Calculated properties

Crystal & System & Functional & Remark & Result \\
\hline
gas-phase reaction TaCl5(NHMe2) → TaCl5 + HNMe2 & - & a collision-limit estimate on ωB97M-V//PBE0-D3(BJ) & not checked against measurements & maximum possible log10 k∞ at 200 °C, k∞ in s⁻¹ 4.6; maximum possible log10 k∞ at 300 °C, k∞ in s⁻¹ 7.0; maximum possible log10 k∞ at 400 °C, k∞ in s⁻¹ 8.7 \\
gas-phase reaction TaCl5(OH2) → TaCl5 + H2O & - & a collision-limit estimate on ωB97M-V//PBE0-D3(BJ) & not checked against measurements & maximum possible log10 k∞ at 200 °C, k∞ in s⁻¹ 8.6; maximum possible log10 k∞ at 300 °C, k∞ in s⁻¹ 9.9; maximum possible log10 k∞ at 400 °C, k∞ in s⁻¹ 10.8 \\
gas-phase reaction BH2(NEtMe) → BH2 + NEtMe & - & a collision-limit estimate on PBE0-D3(BJ) & not checked against measurements & maximum possible log10 k∞ at 200 °C, k∞ in s⁻¹ -40.1; maximum possible log10 k∞ at 300 °C, k∞ in s⁻¹ -29.7; maximum possible log10 k∞ at 400 °C, k∞ in s⁻¹ -22.5 \\
gas-phase reaction In(NH2)(NMe2)2 → In(NMe2)2 + NH2 & - & a collision-limit estimate on CCSD(T)//PBE0-D3(BJ) & not checked against measurements; the program warned about an electronic state & maximum possible log10 k∞ at 200 °C, k∞ in s⁻¹ -14.7; maximum possible log10 k∞ at 300 °C, k∞ in s⁻¹ -9.1; maximum possible log10 k∞ at 400 °C, k∞ in s⁻¹ -5.1 \\
gas-phase reaction IrCp(CO)(OH2) → IrCp(OH2) + CO & - & a collision-limit estimate on PBE0-D3(BJ) & not checked against measurements & maximum possible log10 k∞ at 200 °C, k∞ in s⁻¹ -13.1; maximum possible log10 k∞ at 300 °C, k∞ in s⁻¹ -7.5; maximum possible log10 k∞ at 400 °C, k∞ in s⁻¹ -3.6 \\
gas-phase reaction Ti(OMe)4(NMe3) → Ti(OMe)4 + NMe3 & - & a collision-limit estimate on ωB97M(2)//PBE0-D3(BJ) & not checked against measurements & maximum possible log10 k∞ at 200 °C, k∞ in s⁻¹ 12.0 \\
the gas-phase reaction SnH3(OMe) → SnH3 + OMe & - & a collision-limit estimate on ωB97M(2)//PBE0-D3(BJ) & not checked against measurements & maximum possible log10 k∞ at 200 °C, k∞ in s⁻¹ -18.0; maximum possible log10 k∞ at 300 °C, k∞ in s⁻¹ -11.8; maximum possible log10 k∞ at 400 °C, k∞ in s⁻¹ -7.4 \\
gas-phase reaction Se(SMe)2 → Se(SMe) + SMe & - & a collision-limit estimate on r²SCAN-D4//PBE0-D3(BJ) & not checked against measurements & maximum possible log10 k∞ at 200 °C, k∞ in s⁻¹ -3.1; maximum possible log10 k∞ at 300 °C, k∞ in s⁻¹ 0.7; maximum possible log10 k∞ at 400 °C, k∞ in s⁻¹ 3.4 \\
gas-phase reaction CH3 → CH2 + H & - & a collision-limit estimate on CCSD(T)//PBE0-D3(BJ) & not checked against measurements & maximum possible log10 k∞ at 200 °C, k∞ in s⁻¹ -34.1; maximum possible log10 k∞ at 300 °C, k∞ in s⁻¹ -25.2; maximum possible log10 k∞ at 400 °C, k∞ in s⁻¹ -19.0 \\
gas-phase reaction Ru(dmamp)2 → Ru(dmamp) + dmamp & dmamp: 1-dimethylamino-2-methyl-2-propoxo & a collision-limit estimate on PBE0-D3(BJ) & not checked against measurements; a ground state's spin is unsure & maximum possible log10 k∞ at 200 °C, k∞ in s⁻¹ -32.0; maximum possible log10 k∞ at 300 °C, k∞ in s⁻¹ -22.6; maximum possible log10 k∞ at 400 °C, k∞ in s⁻¹ -16.0 \\
gas-phase reaction [In(NMe2)3]2 → 2 In(NMe2)3 & - & a collision-limit estimate on r²SCAN-D4//PBE0-D3(BJ) & not checked against measurements & maximum possible log10 k∞ at 200 °C, k∞ in s⁻¹ -0.8; maximum possible log10 k∞ at 300 °C, k∞ in s⁻¹ 2.8; maximum possible log10 k∞ at 400 °C, k∞ in s⁻¹ 5.4 \\
the gas-phase reaction GaCl2Br → GaClBr + Cl & - & a collision-limit estimate on PBE0-D3(BJ) & not checked against measurements & maximum possible log10 k∞ at 200 °C, k∞ in s⁻¹ -26.0; maximum possible log10 k∞ at 300 °C, k∞ in s⁻¹ -18.5; maximum possible log10 k∞ at 400 °C, k∞ in s⁻¹ -13.2 \\
gas-phase reaction GeMeF3 → GeMeF2 + F & - & a collision-limit estimate on ωB97M-V//PBE0-D3(BJ) & not checked against measurements & maximum possible log10 k∞ at 200 °C, k∞ in s⁻¹ -40.9; maximum possible log10 k∞ at 300 °C, k∞ in s⁻¹ -30.7; maximum possible log10 k∞ at 400 °C, k∞ in s⁻¹ -23.5 \\
the gas-phase reaction [AlMe2(NEtMe)]2 → 2 AlMe2(NEtMe) & - & a collision-limit estimate on CCSD(T)//PBE0-D3(BJ) & not checked against measurements & maximum possible log10 k∞ at 200 °C, k∞ in s⁻¹ -3.6; maximum possible log10 k∞ at 300 °C, k∞ in s⁻¹ 0.7; maximum possible log10 k∞ at 400 °C, k∞ in s⁻¹ 3.6 \\
gas-phase reaction LaCp2(SH) → LaCp2 + SH & - & a collision-limit estimate on ωB97M(2)//PBE0-D3(BJ) & not checked against measurements & maximum possible log10 k∞ at 200 °C, k∞ in s⁻¹ -27.3; maximum possible log10 k∞ at 300 °C, k∞ in s⁻¹ -19.6; maximum possible log10 k∞ at 400 °C, k∞ in s⁻¹ -14.3 \\
gas-phase reaction LaCp2(NH2) → LaCp2 + NH2 & - & a collision-limit estimate on CCSD(T)//PBE0-D3(BJ) & not checked against measurements; a large T1 diagnostic & maximum possible log10 k∞ at 200 °C, k∞ in s⁻¹ -27.4; maximum possible log10 k∞ at 300 °C, k∞ in s⁻¹ -19.8; maximum possible log10 k∞ at 400 °C, k∞ in s⁻¹ -14.4 \\
gas-phase reaction TiCl3(OCH2CF3) → TiCl3 + OCH2CF3 & - & a collision-limit estimate on ωB97M(2)//PBE0-D3(BJ) & not checked against measurements & maximum possible log10 k∞ at 200 °C, k∞ in s⁻¹ -24.8; maximum possible log10 k∞ at 300 °C, k∞ in s⁻¹ -17.2; maximum possible log10 k∞ at 400 °C, k∞ in s⁻¹ -11.8 \\
the gas-phase reaction CrO2(OtBu)2 → CrO2(OtBu) + OtBu & - & a collision-limit estimate on r²SCAN-D4//PBE0-D3(BJ) & not checked against measurements & maximum possible log10 k∞ at 200 °C, k∞ in s⁻¹ -15.6; maximum possible log10 k∞ at 300 °C, k∞ in s⁻¹ -9.2; maximum possible log10 k∞ at 400 °C, k∞ in s⁻¹ -4.6 \\
the gas-phase reaction AlH3(py) → AlH3 + pyridine & py: pyridine & a collision-limit estimate on r²SCAN-D4//PBE0-D3(BJ) & not checked against measurements & maximum possible log10 k∞ at 200 °C, k∞ in s⁻¹ 2.0; maximum possible log10 k∞ at 300 °C, k∞ in s⁻¹ 4.5; maximum possible log10 k∞ at 400 °C, k∞ in s⁻¹ 6.2 \\
gas-phase reaction Ru(CO)5 → Ru(CO)4 + CO & - & a collision-limit estimate on ωB97M(2)//PBE0-D3(BJ) & not checked against measurements & maximum possible log10 k∞ at 200 °C, k∞ in s⁻¹ 3.3; maximum possible log10 k∞ at 300 °C, k∞ in s⁻¹ 6.0; maximum possible log10 k∞ at 400 °C, k∞ in s⁻¹ 7.8 \\
the gas-phase reaction MgCp(NMe2) → MgCp + NMe2 & - & a collision-limit estimate on r²SCAN-D4//PBE0-D3(BJ) & not checked against measurements & maximum possible log10 k∞ at 200 °C, k∞ in s⁻¹ -8.9; maximum possible log10 k∞ at 300 °C, k∞ in s⁻¹ -4.0; maximum possible log10 k∞ at 400 °C, k∞ in s⁻¹ -0.6 \\
the gas-phase reaction LaCl2(NiPr2) → LaCl2 + NiPr2 & - & a collision-limit estimate on CCSD(T)//PBE0-D3(BJ) & not checked against measurements & maximum possible log10 k∞ at 200 °C, k∞ in s⁻¹ -21.9; maximum possible log10 k∞ at 300 °C, k∞ in s⁻¹ -14.6; maximum possible log10 k∞ at 400 °C, k∞ in s⁻¹ -9.5 \\
the gas-phase reaction InCl2(Me-amd) → InCl2 + Me-amd & Me-amd: N,N'-dimethylacetamidinato & a collision-limit estimate on r²SCAN-D4//PBE0-D3(BJ) & not checked against measurements & maximum possible log10 k∞ at 200 °C, k∞ in s⁻¹ -15.4; maximum possible log10 k∞ at 300 °C, k∞ in s⁻¹ -9.3; maximum possible log10 k∞ at 400 °C, k∞ in s⁻¹ -5.0 \\
gas-phase reaction Zr(iPr)(NMe2)3 → Zr(NMe2)3 + iPr & - & a collision-limit estimate on r²SCAN-D4//PBE0-D3(BJ) & not checked against measurements & maximum possible log10 k∞ at 200 °C, k∞ in s⁻¹ -6.6; maximum possible log10 k∞ at 300 °C, k∞ in s⁻¹ -2.1; maximum possible log10 k∞ at 400 °C, k∞ in s⁻¹ 1.1 \\
gas-phase reaction Co(dmap)3 → Co(dmap)2 + dmap & dmap: 1-dimethylamino-2-propoxo & a collision-limit estimate on ωB97M-V//PBE0-D3(BJ) & not checked against measurements; a ground state's spin is unsure & maximum possible log10 k∞ at 200 °C, k∞ in s⁻¹ 3.8; maximum possible log10 k∞ at 300 °C, k∞ in s⁻¹ 6.8; maximum possible log10 k∞ at 400 °C, k∞ in s⁻¹ 8.9 \\
gas-phase reaction Ti(NMe2)3(Me-amd) → Ti(NMe2)2(Me-amd) + NMe2 & Me-amd: N,N'-dimethylacetamidinato & a collision-limit estimate on ωB97M(2)//PBE0-D3(BJ) & not checked against measurements & maximum possible log10 k∞ at 200 °C, k∞ in s⁻¹ -10.8; maximum possible log10 k∞ at 300 °C, k∞ in s⁻¹ -5.4; maximum possible log10 k∞ at 400 °C, k∞ in s⁻¹ -1.6 \\
gas-phase reaction Nb(OiPr)5 → Nb(OiPr)4 + OiPr & - & a collision-limit estimate on ωB97M(2)//PBE0-D3(BJ) & not checked against measurements & maximum possible log10 k∞ at 200 °C, k∞ in s⁻¹ -23.3; maximum possible log10 k∞ at 300 °C, k∞ in s⁻¹ -15.5; maximum possible log10 k∞ at 400 °C, k∞ in s⁻¹ -10.1 \\
gas-phase reaction Zn(iBu)Cl → ZnCl + iBu & - & a collision-limit estimate on ωB97M-V//PBE0-D3(BJ) & not checked against measurements & maximum possible log10 k∞ at 200 °C, k∞ in s⁻¹ -14.1; maximum possible log10 k∞ at 300 °C, k∞ in s⁻¹ -8.2; maximum possible log10 k∞ at 400 °C, k∞ in s⁻¹ -4.1 \\
the gas-phase reaction W(CO)5(NMe3) → W(CO)4(NMe3) + CO & - & a collision-limit estimate on r²SCAN-D4//PBE0-D3(BJ) & not checked against measurements & maximum possible log10 k∞ at 200 °C, k∞ in s⁻¹ -0.9; maximum possible log10 k∞ at 300 °C, k∞ in s⁻¹ 2.6; maximum possible log10 k∞ at 400 °C, k∞ in s⁻¹ 5.1 \\
gas-phase reaction Ru(iPr-amd)2(CO)2 → Ru(iPr-amd)(CO)2 + iPr-amd & iPr-amd: N,N'-diisopropylacetamidinato & a collision-limit estimate on PBE0-D3(BJ) & not checked against measurements & maximum possible log10 k∞ at 200 °C, k∞ in s⁻¹ -10.1; maximum possible log10 k∞ at 300 °C, k∞ in s⁻¹ -4.3; maximum possible log10 k∞ at 400 °C, k∞ in s⁻¹ -0.2 \\
gas-phase reaction [PbMe2]2 → 2 PbMe2 & - & a collision-limit estimate on CCSD(T)//PBE0-D3(BJ) & not checked against measurements & maximum possible log10 k∞ at 200 °C, k∞ in s⁻¹ 11.9; maximum possible log10 k∞ at 300 °C, k∞ in s⁻¹ 12.9 \\
gas-phase reaction Ti(CF3)(NMe2)3 → Ti(CF3)(NMe2)2 + NMe2 & - & a collision-limit estimate on CCSD(T)//PBE0-D3(BJ) & not checked against measurements; a species has a lower, rearranged form & maximum possible log10 k∞ at 200 °C, k∞ in s⁻¹ -20.5; maximum possible log10 k∞ at 300 °C, k∞ in s⁻¹ -13.2; maximum possible log10 k∞ at 400 °C, k∞ in s⁻¹ -8.2 \\